We ran HSE on TiSn2Pt2Se10 (#156) and found that its calculated gap between filled and empty levels is 0.040 eV.

We ran mBEEF on a Bi-for-Te substitution (Bi_Te) in K2TeBr4I2 (#87) (1 out of 4) (remark: doubtful: it includes the strain energy of another functional's geometry) and found that its substitution energy is -0.3 eV.

When a W-for-Mo substitution (W_Mo) (site 2 of 3) in TiMo3Ga2C2 (#156) (1 out of 12) is calculated with r²SCAN, the substitution energy is 0.4 eV.

We ran HISS on a P-for-Te substitution (P_Te) in ScTeSe (#63) (8.33% P doping) and found that its density of states within about 0.4 eV of the Fermi level is 0.089 states/eV per atom.

When Ir3Rh3TiAl (Fmmm) is calculated with HSE, the formation energy is -0.7 eV/atom.

We ran r²SCAN on Nb2Mn3Al (#194) and found that its density of states within about 0.4 eV of the Fermi level is 0.960 states/eV per atom, its spin polarisation near the Fermi level is -6.73 % and its largest spin moment on one atom is 2.283 μB.

When Pt5Ga3 (#55) is calculated with HSE, the density of states within about 0.4 eV of the Fermi level is 0.232 states/eV per atom.

We ran rMS-RPBEl on a (101)-oriented surface of Ti3Pd2 (#123) (11.2 Å thick film) and found that its density of states within about 0.2 eV of the Fermi level is 1.005 states/eV per atom, its spin polarisation near the Fermi level is 16.20 % and its largest spin moment on one atom is 1.290 μB.

We ran GGA-PBEsol on Fe8Si (#139) (remark: doubtful; without LO-TO splitting) and found that its highest zone-center phonon frequency is 321 cm-1.

When MnFe2Al3 (#123) is calculated with GGA-PBEsol, the density of states within about 0.2 eV of the Fermi level is 0.922 states/eV per atom, the spin polarisation near the Fermi level is -68.45 %, the shear modulus (Hill average) is 99.66 GPa, the Young's modulus (Hill average) is 251.4 GPa, the elastic constant C11 is 257.6 GPa and the elastic constant C12 is 132.0 GPa.

When Al3GaSe4TeS (Pm) is calculated with r²SCAN, the volume is 28 Å³/atom.

When a (11-20)-oriented slab of Rb2K2BeAs2 (thickness t ≈ 8 Å (ordered-cell indices), Zn substitution at the outermost Be sites) is calculated with HISS, the calculated smallest direct gap is 0.915 eV.

We ran r²SCAN on the (100) surface of Co2N (Pnnm) (6.3 Å film) and found that its work function is 4.6 eV.

We ran PET-OMAD-S (machine-learned potential) on a neutral Nb interstitial (Nb_i) in KBa3Nb4O12 (#123) (40 atoms per supercell, pure elements as reference) and found that its formation energy is 6.3 eV.

When a (111)-oriented surface of Cs2PoAt6 (#225) (20.7 Å thick film) is calculated with HISS, the calculated smallest direct gap is 1.994 eV.

When a two-dimensional crystal of Pd5SnTe2 (#139) (layer count 1) is calculated with optB88-vdW (remark: doubtful: it includes the strain energy of another functional's geometry), the formation energy is -0.2 eV/atom.

We ran r²SCAN on ZrTiNi2InSb (#43) and found that its volume is 18 Å³/atom.

When a (11-20)-oriented surface of Ni2AuSn4 (#166) (4.2 Å thick film) is calculated with r²SCAN, the work function is 4.5 eV.

When a (100)-oriented surface of TiNiCu2 (#129) (9.2 Å thick film) is calculated with LDA, the density of states within about 0.2 eV of the Fermi level is 0.785 states/eV per atom.

We ran GGA-PBEsol on La2Ni (#12) and found that its shortest distance between two atoms is 2.535 Å.

We ran r²SCAN on a neutral Ni-on-Hf antisite defect (Ni_Hf) in Hf2PdNi3Al2 (#115) (32-atom host supercell) and found that its density of states within about 0.4 eV of the Fermi level is 0.604 states/eV per atom.

We ran r²SCAN on MgCoZn12 (#12) and found that its lattice constant a is 10.69 Å, its lattice constant b is 7.155 Å, its lattice constant c is 5.355 Å, its density is 7.229 g/cm³, its mean distance to the nearest neighbour is 2.568 Å and its β of the conventional cell is 103.4 °.

When the (110) surface of RbInPo (Cmcm) (8.9 Å film) is calculated with GGA-PBEsol, the surface energy is 0.3 J/m2.

We ran GGA-PBEsol on a (001)-oriented surface of YCuS2 (#19) (18.5 Å thick film) and found that its surface energy is 0.6 J/m2.

We ran HSE12 on a (111) film of Cs2ThI6 (about 14 Å thick (on the ordered crystal's own axes), with Br for the outermost I) and found that its calculated band gap is 4.7 eV.

We ran HSE on Zn4SSe3 (#8) and found that its lattice constant a is 13.21 Å, its lattice constant b is 3.982 Å, its lattice constant c is 6.897 Å, its density is 4.933 g/cm³, its mean distance to the nearest neighbour is 2.409 Å and its β of the conventional cell is 100.0 °.

When a N-for-O substitution (N_O) (site 2 of 4) in Cs2Li2TiO4 (#2) (1 out of 16) is calculated with HSE, the substitution energy is 5.4 eV.

We ran GGA-PBEsol on Bi3PS3 (#11) and found that its shear modulus (Hill average) is 27.78 GPa, its Young's modulus (Hill average) is 69.12 GPa, its Poisson's ratio (Hill average) is 0.244, its longitudinal speed of sound in a polycrystal is 3.438 km/s, its transverse speed of sound in a polycrystal is 2.000 km/s and its elastic Debye temperature is 223.7 K.

When SrAg2Zn (R3m) is calculated with LDA, the density of states within about 0.4 eV of the Fermi level is 0.429 states/eV per atom.

When Cu2CdGeS2Te2 (#1) is calculated with HSE, the calculated band gap is 1.1 eV.

We ran r2SCAN+D3(BJ)+SOC on a (010)-oriented surface of Ti4TaRu (#12) (6.7 Å thick film) and found that its work function is 4.5 eV.

We ran r²SCAN on ScTaRuFe (#216) and found that its lattice constant a is 6.234 Å.